Calculated properties

- Ag<sub>3</sub>TlTiS<sub>4</sub> (P-43m): HSE06 ΔE<sub>f</sub> -0.68 eV/atom